Relaxed structures from a DFT study of these cases:
- a Si vacancy with added 2 H near the interface of nitrided SiO2 on 4H-SiC(11-20)
- a Si vacancy near the interface of nitrided SiO2 on 4H-SiC(11-20)

They can include metastable forms and reference structures, such as a clean host or a free molecule. Learned potentials proposed many of the starting structures, and made any amorphous part.

A periodic cell (C68H6N12O60Si106, net moment 2 μB), relaxed in r2SCAN:
252
Lattice="10.6618 0 0 0 10.0772 0 0.2082 1.0451 27.3764" pbc="T T T"
Si 2.633 0.17 0.597
C 2.722 2.131 0.556
Si 0.946 2.882 0.633
Si 8.012 0.4 0.729
Si 9.949 5.387 0.682
Si 6.194 7.817 0.708
C 6.299 9.69 0.698
Si 6.267 2.854 0.781
N 0.874 4.644 0.847
Si 4.586 5.286 0.774
Si 0.932 7.842 0.769
N 1.002 9.605 0.844
N 7.853 2.151 0.904
N 6.21 4.607 0.892
N 4.619 7.039 0.898
N 10.006 7.138 0.894
C 0.039 2.128 2.127
C 8.931 4.669 2.119
C 7.201 7.173 2.146
C 3.615 9.66 2.123
Si 0.072 0.239 2.168
Si 5.372 0.265 2.198
C 5.345 2.148 2.24
Si 3.58 2.746 2.2
Si 8.909 2.778 2.174
C 3.58 4.643 2.214
Si 1.816 5.274 2.2
Si 7.161 5.285 2.195
C 1.871 7.154 2.215
Si 3.642 7.753 2.204
Si 8.976 7.8 2.179
C 8.959 9.701 2.156
Si 2.715 0.22 3.709
Si 8.065 0.249 3.735
C 2.69 2.119 3.721
C 8.06 2.152 3.747
Si 0.915 2.753 3.72
C 0.931 4.646 3.743
Si 9.818 5.284 3.725
C 9.825 7.185 3.746
Si 6.294 7.8 3.729
C 0.934 9.688 3.736
C 6.282 9.692 3.725
Si 6.267 2.769 3.761
C 6.281 4.662 3.754
Si 4.491 5.276 3.759
C 4.513 7.176 3.759
Si 0.952 7.795 3.751
Si 0.055 0.241 5.281
Si 5.389 0.241 5.271
C 0.046 2.135 5.271
C 5.377 2.137 5.284
Si 3.596 2.753 5.272
Si 8.934 2.763 5.288
C 3.6 4.642 5.285
C 8.934 4.652 5.271
Si 1.822 5.274 5.282
Si 7.159 5.285 5.289
C 1.835 7.172 5.282
C 7.17 7.179 5.269
Si 3.614 7.798 5.285
Si 8.944 7.801 5.284
C 3.609 9.687 5.26
C 8.94 9.69 5.277
C 2.711 2.135 6.815
C 8.043 2.139 6.826
Si 0.935 2.759 6.814
Si 6.266 2.764 6.821
C 0.936 4.647 6.819
C 6.271 4.652 6.824
Si 4.493 5.278 6.822
Si 9.824 5.282 6.817
C 4.497 7.175 6.819
C 9.829 7.176 6.819
Si 0.944 7.797 6.818
Si 6.273 7.802 6.807
C 0.941 9.687 6.824
C 6.271 9.69 6.809
Si 2.717 10.318 6.812
Si 8.048 10.321 6.82
C 5.376 2.137 8.348
C 1.835 7.174 8.345
C 7.159 7.18 8.336
C 10.708 2.134 8.354
Si 3.602 2.761 8.359
Si 8.931 2.76 8.368
C 3.604 4.65 8.356
C 8.933 4.649 8.357
Si 1.827 5.279 8.355
Si 7.157 5.287 8.365
Si 3.611 7.799 8.356
Si 8.936 7.795 8.358
C 3.604 9.69 8.355
C 8.938 9.686 8.362
Si 5.383 10.322 8.35
Si 10.713 10.318 8.368
C 2.707 2.135 9.903
C 8.041 2.132 9.912
Si 0.933 2.756 9.894
Si 6.258 2.767 9.886
C 0.935 4.643 9.89
C 6.272 4.647 9.896
Si 4.5 5.28 9.895
Si 9.819 5.277 9.9
C 4.501 7.179 9.89
C 9.839 7.173 9.883
Si 0.946 7.795 9.879
Si 6.271 7.81 9.892
C 0.94 9.685 9.918
C 6.271 9.693 9.882
Si 2.717 10.32 9.902
Si 8.047 10.315 9.901
C 7.27 7.107 11.264
C 10.713 2.125 11.438
C 5.37 2.161 11.404
Si 3.597 2.769 11.439
C 3.616 4.649 11.425
C 8.931 4.628 11.447
Si 1.839 5.272 11.415
C 1.832 7.178 11.396
Si 3.625 7.807 11.426
Si 8.962 7.792 11.44
C 3.597 9.702 11.447
Si 5.401 10.317 11.43
Si 8.928 2.747 11.457
Si 7.148 5.278 11.454
C 8.947 9.683 11.458
Si 10.717 10.311 11.467
C 6.269 9.799 12.94
Si 7.986 10.291 12.938
C 2.677 2.137 13.043
C 8.037 2.128 13.04
Si 0.911 2.729 12.992
Si 6.25 2.781 12.957
C 0.943 4.627 12.966
C 6.278 4.67 13.03
Si 4.495 5.285 12.985
Si 9.846 5.264 12.958
C 4.359 7.116 12.975
C 9.885 7.162 12.955
Si 0.991 7.764 12.966
Si 2.708 10.331 12.993
C 0.946 9.66 13.081
N 1.996 7.101 14.247
Si 5.299 10.469 14.244
N 10.606 1.994 14.323
N 5.223 2.169 14.269
N 3.504 4.618 14.313
Si 1.903 5.357 14.401
N 8.997 9.564 14.422
Si 9.028 2.774 14.502
Si 3.641 2.888 14.478
Si 7.253 5.402 14.518
Si 8.919 7.642 14.473
Si 3.593 7.81 14.462
C 3.652 9.683 14.51
C 9.039 4.635 14.561
N 7.387 7.058 14.566
Si 10.682 10.345 14.558
H 8.49 9.826 15.271
H 3.139 10.067 15.398
H 6.684 1.364 15.639
O 0.986 5.069 15.737
O 9.869 7.095 15.733
O 6.42 10.491 15.66
H 8.441 2.221 15.771
O 6.477 4.724 15.813
Si 10.053 5.466 15.912
O 4.133 7.237 15.882
O 3.161 2.515 16.021
O 0.446 9.915 16.095
O 4.167 4.677 17.158
Si 5.768 4.992 17.21
Si 6.377 10.02 17.28
Si 3.324 3.331 17.428
O 9.579 5.035 17.408
Si 4.642 7.51 17.366
O 5.133 9.067 17.445
O 7.793 9.37 17.584
O 5.879 6.529 17.704
Si 0.567 9.979 17.727
O 6.353 1.372 17.947
O 0.41 1.445 18.141
O 1.89 3.594 18.096
O 6.396 3.983 18.312
O 1.989 9.425 18.262
O 3.472 7.318 18.459
O 4.184 2.521 18.564
O 10.097 9.16 18.571
Si 5.777 2.594 18.829
Si 0.948 2.671 19.032
Si 9.896 5.026 18.985
Si 8.555 9.3 19.03
O 0.461 6.045 19.315
Si 2.791 8.495 19.329
O 10.323 3.54 19.469
O 7.899 8.039 19.787
O 8.636 5.511 19.895
O 8.26 10.613 19.941
O 4.014 9.298 20.024
O 1.817 2.153 20.284
O 6.28 2.354 20.325
O 1.826 7.909 20.491
Si 0.686 6.796 20.735
Si 8.453 6.876 20.764
Si 7.216 1.212 21.001
O 9.923 7.428 21.207
Si 4.581 9.761 21.468
O 6.168 10.133 21.468
O 3.748 1.014 21.814
Si 2.357 1.82 21.754
O 1.051 5.726 21.898
O 7.486 6.637 22.024
O 8.092 1.954 22.141
O 1.182 0.961 22.473
O 4.311 8.565 22.516
O 2.669 3.149 22.628
O 9.711 4.116 22.648
O 7.032 4.224 22.922
Si 8.354 3.284 23.048
Si 0.203 5.165 23.166
Si 6.859 5.8 23.283
O 5.319 6.302 23.54
Si 4.946 7.876 23.835
O 10.191 6.374 23.969
O 6.394 8.537 24.047
Si 1.025 10.841 24.073
Si 2.331 3.388 24.195
O 1.235 4.557 24.238
O 10.135 10.721 24.433
O 1.915 9.586 24.521
O 8.601 2.799 24.579
O 7.704 5.986 24.658
O 1.645 2.063 24.816
O 8.887 8.267 25.038
O 7.562 10.531 25
O 3.62 3.734 25.084
Si 9.107 6.668 25.113
O 4.007 8.217 25.12
Si 8.899 1.336 25.197
Si 7.432 8.942 25.192
Si 2.854 9.168 25.77
Si 4.048 3.99 26.62
O 9.542 6.128 26.573
O 6.904 8.405 26.613
O 3.395 10.489 26.608
O 9.169 1.309 26.781
O 5.601 3.473 26.826
H 0.411 3.617 26.773
O 4.114 5.62 26.837
O 1.887 8.365 26.789
H 5.969 11.085 27.185

A periodic cell (C68H6N12O60Si106, net moment 2 μB), relaxed in r2SCAN:
252
Lattice="10.6618 0 0 0 10.0772 0 0.2082 1.0451 27.3764" pbc="T T T"
Si 2.628 0.18 0.598
C 2.718 2.142 0.56
Si 0.942 2.894 0.636
Si 8.007 0.412 0.731
Si 9.944 5.398 0.685
Si 6.191 7.828 0.709
C 6.295 9.702 0.699
Si 6.263 2.867 0.784
Si 4.582 5.299 0.778
Si 0.926 7.853 0.773
N 0.997 9.617 0.846
N 7.849 2.163 0.906
N 6.206 4.62 0.895
N 0.87 4.657 0.851
N 4.615 7.052 0.9
N 10 7.149 0.896
C 0.034 2.142 2.13
C 8.926 4.681 2.123
C 7.196 7.186 2.149
C 3.61 9.673 2.126
Si 0.068 0.253 2.17
Si 5.368 0.278 2.199
C 5.341 2.161 2.244
Si 3.576 2.759 2.204
Si 8.905 2.791 2.177
C 3.575 4.656 2.217
Si 1.812 5.287 2.204
Si 7.157 5.299 2.199
C 1.866 7.168 2.219
Si 3.638 7.767 2.206
Si 8.97 7.813 2.181
C 8.954 9.715 2.158
Si 2.71 0.235 3.711
Si 8.06 0.264 3.737
C 2.685 2.134 3.725
C 8.056 2.167 3.75
Si 0.91 2.768 3.723
C 0.926 4.661 3.746
Si 9.813 5.299 3.729
C 9.821 7.2 3.748
Si 6.289 7.815 3.731
C 0.929 9.703 3.739
C 6.277 9.707 3.726
Si 6.263 2.783 3.764
C 6.277 4.677 3.758
Si 4.486 5.29 3.762
C 4.508 7.191 3.762
Si 0.947 7.81 3.754
Si 0.05 0.257 5.284
Si 5.384 0.257 5.272
C 0.041 2.151 5.274
C 5.372 2.153 5.287
Si 3.591 2.769 5.276
Si 8.929 2.779 5.291
C 3.595 4.658 5.289
C 8.93 4.668 5.274
Si 1.817 5.29 5.285
Si 7.154 5.301 5.292
C 1.83 7.188 5.286
C 7.165 7.195 5.271
Si 3.609 7.814 5.287
Si 8.939 7.817 5.287
C 3.604 9.703 5.263
C 8.935 9.706 5.279
Si 8.043 0.261 6.822
C 2.706 2.152 6.819
C 8.039 2.156 6.83
Si 0.93 2.776 6.817
Si 6.261 2.781 6.825
C 0.931 4.664 6.822
C 6.265 4.67 6.827
Si 4.488 5.296 6.826
Si 9.819 5.299 6.821
C 4.492 7.192 6.821
C 9.823 7.193 6.822
Si 0.938 7.815 6.821
Si 6.268 7.819 6.809
C 0.936 9.704 6.827
C 6.265 9.707 6.809
Si 2.712 10.336 6.815
C 1.829 7.193 8.349
C 7.153 7.199 8.338
C 5.372 2.156 8.352
C 10.703 2.153 8.358
Si 3.598 2.779 8.363
Si 8.925 2.778 8.372
C 3.598 4.668 8.361
C 8.928 4.667 8.361
Si 1.822 5.298 8.357
Si 7.152 5.306 8.368
Si 3.605 7.819 8.356
Si 8.93 7.814 8.361
C 3.599 9.709 8.358
C 8.932 9.705 8.364
Si 5.379 10.34 8.351
Si 10.707 10.337 8.371
C 2.702 2.157 9.909
C 8.036 2.151 9.916
Si 0.927 2.775 9.898
Si 6.253 2.786 9.892
C 0.93 4.663 9.892
C 6.266 4.667 9.899
Si 4.497 5.301 9.896
Si 9.813 5.297 9.903
C 4.495 7.199 9.888
C 9.834 7.192 9.888
Si 0.94 7.815 9.882
Si 6.268 7.83 9.897
C 0.935 9.705 9.92
C 6.264 9.713 9.88
Si 2.71 10.341 9.907
Si 8.041 10.334 9.904
C 7.258 7.131 11.273
C 10.709 2.145 11.442
C 5.365 2.185 11.412
Si 3.596 2.788 11.446
C 8.925 4.648 11.45
C 3.61 4.671 11.433
Si 1.833 5.295 11.413
C 1.828 7.201 11.402
Si 3.624 7.832 11.421
Si 8.951 7.812 11.443
Si 5.389 10.345 11.423
Si 8.92 2.764 11.465
Si 7.144 5.301 11.456
C 3.588 9.726 11.454
C 8.946 9.702 11.457
Si 10.714 10.331 11.471
C 6.255 9.847 12.923
Si 7.985 10.307 12.941
C 8.033 2.144 13.046
Si 0.903 2.741 13
Si 6.245 2.787 12.982
C 0.937 4.644 12.96
C 6.277 4.684 13.033
Si 4.509 5.319 12.968
Si 9.836 5.285 12.96
C 4.396 7.151 12.956
C 9.877 7.184 12.963
Si 0.977 7.795 12.964
Si 2.719 10.355 13.014
C 2.677 2.17 13.057
C 0.947 9.685 13.088
N 10.605 2.011 14.327
N 5.218 2.189 14.285
N 1.995 7.129 14.255
Si 5.38 10.489 14.346
N 3.517 4.686 14.355
Si 1.873 5.376 14.383
Si 3.577 7.861 14.377
N 8.985 9.586 14.423
Si 9.015 2.777 14.527
Si 3.656 2.908 14.486
Si 7.263 5.415 14.51
Si 8.906 7.673 14.485
C 3.675 9.696 14.537
C 9.038 4.648 14.558
N 7.382 7.069 14.58
Si 10.668 10.364 14.565
H 8.424 9.871 15.235
H 3.14 10.057 15.424
O 6.417 10.237 15.587
O 0.98 5.1 15.735
H 4.017 6.071 15.721
O 9.865 7.116 15.736
H 8.459 2.233 15.795
O 6.473 4.747 15.806
Si 10.038 5.487 15.908
O 4.143 7.059 15.871
O 3.137 2.55 16.019
O 0.444 9.918 16.096
Si 6.369 9.961 17.142
O 4.199 4.673 17.157
Si 5.828 4.915 17.238
Si 3.314 3.333 17.435
O 9.559 5.047 17.4
O 5.112 8.978 17.418
Si 4.685 7.448 17.459
O 7.766 9.316 17.58
Si 0.557 9.967 17.727
O 5.903 6.454 17.762
O 6.257 1.25 17.938
O 0.455 1.438 18.14
O 1.887 3.623 18.104
O 6.436 3.87 18.288
O 1.974 9.374 18.253
O 3.44 7.254 18.446
O 4.163 2.527 18.567
O 10.077 9.169 18.572
Si 5.763 2.492 18.802
Si 0.947 2.68 19.03
Si 9.874 5.019 18.977
Si 8.522 9.289 19.012
O 0.442 6.033 19.311
Si 2.772 8.454 19.326
O 10.302 3.529 19.445
O 7.889 8.028 19.797
O 8.616 5.5 19.892
O 8.246 10.598 19.935
O 4.018 9.224 20.012
O 1.807 2.182 20.295
O 6.246 2.302 20.312
O 1.817 7.875 20.494
Si 0.668 6.77 20.739
Si 8.439 6.864 20.769
Si 7.197 1.178 20.995
O 9.912 7.404 21.218
Si 4.573 9.722 21.455
O 6.158 10.092 21.47
O 3.732 0.977 21.765
Si 2.359 1.812 21.752
O 1.036 5.693 21.892
O 7.471 6.621 22.029
O 8.061 1.936 22.137
O 1.181 0.962 22.477
O 4.293 8.544 22.523
O 2.703 3.123 22.64
O 9.689 4.096 22.634
O 7.012 4.209 22.924
Si 8.332 3.265 23.041
Si 0.184 5.136 23.161
Si 6.846 5.785 23.289
O 5.308 6.291 23.551
Si 4.936 7.866 23.844
O 10.181 6.347 23.969
O 6.384 8.528 24.051
Si 1.026 10.835 24.076
Si 2.337 3.374 24.198
O 1.22 4.524 24.224
O 10.137 10.718 24.439
O 1.916 9.578 24.519
O 8.59 2.788 24.572
O 7.695 5.97 24.663
O 1.657 2.049 24.825
O 8.88 8.252 25.026
O 7.563 10.521 24.996
O 3.614 3.745 25.091
Si 9.099 6.654 25.113
O 4.003 8.214 25.131
Si 8.895 1.331 25.197
Si 7.428 8.934 25.191
Si 2.85 9.17 25.776
Si 4.044 4.002 26.626
O 9.536 6.13 26.578
O 6.906 8.409 26.619
O 3.39 10.493 26.612
O 9.162 1.316 26.781
O 5.597 3.485 26.83
H 0.409 3.629 26.776
O 4.11 5.632 26.841
O 1.879 8.372 26.794
H 5.965 11.096 27.185

A periodic cell (C68H6N12O60Si106, charge -1, net moment 1 μB), relaxed in r2SCAN:
252
Lattice="10.6618 0 0 0 10.0772 0 0.2082 1.0451 27.3764" pbc="T T T"
Si 2.633 0.172 0.606
C 2.721 2.133 0.563
Si 0.945 2.883 0.642
Si 8.012 0.403 0.735
Si 9.948 5.389 0.688
Si 6.194 7.819 0.715
C 6.3 9.692 0.702
Si 6.265 2.856 0.788
Si 4.585 5.289 0.782
Si 0.932 7.843 0.777
N 1.002 9.607 0.849
N 7.851 2.154 0.908
N 0.874 4.646 0.851
N 6.21 4.609 0.895
N 4.619 7.042 0.902
N 10.006 7.14 0.896
C 0.038 2.13 2.133
C 8.931 4.67 2.124
C 7.202 7.174 2.147
C 3.616 9.662 2.128
Si 0.073 0.241 2.177
Si 5.373 0.266 2.206
C 5.345 2.149 2.245
Si 3.58 2.748 2.209
Si 8.908 2.78 2.182
C 3.58 4.645 2.219
Si 1.816 5.275 2.208
Si 7.161 5.287 2.202
C 1.872 7.156 2.219
Si 3.643 7.755 2.212
Si 8.976 7.801 2.186
C 8.96 9.703 2.158
Si 2.716 0.222 3.719
Si 8.066 0.251 3.744
C 2.691 2.121 3.727
Si 0.915 2.755 3.729
C 0.932 4.648 3.748
Si 9.818 5.286 3.734
C 9.827 7.187 3.748
Si 6.296 7.802 3.736
C 0.935 9.69 3.741
C 6.283 9.694 3.728
C 8.061 2.154 3.751
Si 6.268 2.771 3.77
C 6.282 4.664 3.758
Si 4.492 5.277 3.768
C 4.514 7.178 3.763
Si 0.954 7.796 3.76
Si 0.057 0.242 5.291
Si 5.392 0.243 5.282
C 0.047 2.136 5.276
C 5.379 2.138 5.288
Si 3.598 2.754 5.282
Si 8.935 2.765 5.298
C 3.601 4.644 5.289
C 8.936 4.654 5.275
Si 1.824 5.276 5.292
Si 7.16 5.287 5.298
C 1.838 7.174 5.286
C 7.173 7.181 5.265
Si 3.618 7.799 5.295
Si 8.946 7.802 5.293
C 3.611 9.689 5.264
C 8.942 9.692 5.28
C 2.714 2.135 6.819
C 8.046 2.141 6.83
Si 0.938 2.761 6.824
Si 6.267 2.765 6.834
C 0.938 4.649 6.823
C 6.274 4.653 6.827
Si 4.497 5.281 6.832
Si 9.825 5.285 6.828
C 4.503 7.176 6.82
C 9.833 7.178 6.821
Si 0.948 7.799 6.829
Si 6.28 7.802 6.815
C 0.945 9.689 6.828
C 6.274 9.691 6.811
Si 2.722 10.318 6.824
Si 8.05 10.322 6.831
C 1.846 7.176 8.347
C 7.16 7.185 8.328
C 5.38 2.133 8.353
C 10.71 2.137 8.358
Si 3.608 2.761 8.368
Si 8.932 2.764 8.379
C 3.606 4.649 8.359
C 8.935 4.652 8.363
Si 1.833 5.282 8.364
Si 7.158 5.298 8.377
Si 3.622 7.798 8.369
Si 8.936 7.795 8.368
C 3.609 9.689 8.359
C 8.941 9.689 8.364
Si 5.391 10.315 8.367
Si 10.714 10.319 8.379
C 2.711 2.136 9.905
C 8.044 2.136 9.916
Si 0.938 2.759 9.902
Si 6.258 2.77 9.899
C 0.94 4.647 9.894
C 6.27 4.643 9.897
Si 4.507 5.284 9.902
Si 9.821 5.29 9.909
C 4.511 7.177 9.893
C 9.857 7.181 9.885
Si 0.954 7.798 9.886
Si 6.306 7.784 9.938
C 0.946 9.689 9.921
C 6.277 9.686 9.889
Si 2.724 10.319 9.914
Si 8.044 10.315 9.91
C 7.243 7.112 11.314
C 10.716 2.127 11.44
C 5.371 2.162 11.412
Si 3.605 2.771 11.445
C 3.619 4.651 11.428
Si 1.846 5.278 11.42
Si 7.156 5.325 11.436
C 1.846 7.183 11.401
Si 3.648 7.806 11.441
Si 8.909 7.777 11.423
Si 5.411 10.314 11.449
Si 8.931 2.757 11.463
C 8.936 4.633 11.451
C 3.602 9.701 11.451
C 8.947 9.684 11.455
Si 10.712 10.31 11.471
Si 7.967 10.312 12.922
C 2.679 2.147 13.038
C 8.049 2.14 13.04
Si 0.918 2.733 12.991
Si 6.245 2.758 12.984
C 0.945 4.634 12.973
C 6.278 4.657 13.025
Si 4.496 5.289 12.987
Si 9.851 5.272 12.95
C 4.383 7.118 12.994
C 9.899 7.17 12.952
Si 1.01 7.777 12.966
C 6.266 9.831 12.952
Si 2.726 10.339 13.003
C 0.949 9.67 13.084
H 6.741 7.545 13.871
N 10.612 2.008 14.327
N 5.226 2.184 14.302
N 3.503 4.624 14.319
N 2.009 7.117 14.263
Si 5.374 10.478 14.34
Si 1.91 5.371 14.404
Si 8.98 7.701 14.445
N 8.993 9.568 14.425
Si 9.019 2.761 14.515
Si 3.652 2.884 14.475
Si 7.243 5.323 14.489
N 7.397 7.06 14.493
Si 3.612 7.845 14.475
C 3.663 9.708 14.496
C 9.025 4.648 14.56
Si 10.684 10.361 14.559
H 8.433 9.847 15.241
H 3.145 10.071 15.394
O 6.378 10.158 15.6
O 0.966 5.105 15.737
H 8.463 2.223 15.786
O 6.485 4.806 15.838
O 9.761 7.082 15.758
Si 10.032 5.456 15.916
O 4.183 7.325 15.915
O 3.116 2.527 16.006
O 0.431 9.917 16.102
O 4.155 4.679 17.15
Si 5.747 5.016 17.232
Si 6.387 10.028 17.175
Si 3.323 3.323 17.411
O 9.573 5.021 17.415
Si 4.66 7.575 17.423
O 5.166 9.097 17.649
O 7.804 9.377 17.572
O 5.864 6.542 17.748
Si 0.549 9.978 17.732
O 6.4 1.401 17.837
O 1.898 3.593 18.108
O 0.405 1.445 18.154
O 6.384 3.997 18.313
O 1.971 9.425 18.267
O 4.195 2.495 18.52
O 3.46 7.327 18.485
O 10.092 9.154 18.587
Si 5.797 2.562 18.752
Si 0.956 2.668 19.035
Si 9.888 5.014 18.992
Si 8.534 9.295 19.008
O 0.444 6.045 19.319
Si 2.766 8.502 19.341
O 10.333 3.537 19.485
O 7.892 8.027 19.778
O 8.627 5.494 19.904
O 8.259 10.591 19.953
O 3.947 9.329 20.072
O 1.83 2.15 20.291
O 6.267 2.317 20.267
O 1.798 7.911 20.502
Si 0.666 6.793 20.739
Si 8.437 6.87 20.757
Si 7.199 1.201 20.978
O 9.903 7.412 21.224
Si 4.565 9.775 21.489
O 6.153 10.131 21.481
Si 2.36 1.829 21.765
O 3.754 1.035 21.872
O 1.039 5.719 21.901
O 7.467 6.633 22.022
O 8.061 1.962 22.125
O 1.179 0.971 22.481
O 4.3 8.572 22.537
O 2.651 3.167 22.636
O 9.692 4.117 22.647
O 7.013 4.224 22.931
Si 8.334 3.28 23.038
Si 0.186 5.161 23.165
Si 6.848 5.802 23.284
O 5.309 6.304 23.552
Si 4.94 7.879 23.845
O 10.181 6.374 23.971
O 6.392 8.533 24.055
Si 1.024 10.844 24.078
Si 2.318 3.395 24.204
O 1.21 4.553 24.248
O 10.134 10.723 24.439
O 1.914 9.59 24.527
O 8.588 2.793 24.569
O 7.696 5.989 24.66
O 1.643 2.064 24.826
O 8.885 8.266 25.044
O 7.559 10.529 25.003
O 3.606 3.746 25.092
Si 9.101 6.667 25.118
O 4.006 8.22 25.135
Si 8.893 1.337 25.197
Si 7.429 8.941 25.198
Si 2.852 9.173 25.779
Si 4.043 3.995 26.628
O 9.538 6.129 26.577
O 6.902 8.406 26.619
O 3.394 10.494 26.614
O 9.164 1.317 26.781
O 5.597 3.477 26.83
H 0.413 3.619 26.78
O 4.113 5.624 26.843
O 1.884 8.369 26.794
H 5.969 11.086 27.19
